Computed values

trigonal GeBi2Sb2Se7 (P-3m1) was studied in HSE06@PBE (remark: doubtful: the step to a band edge, which was taken from another method's bands, may not hold here), where its calculated smallest direct gap equals 0.258 eV.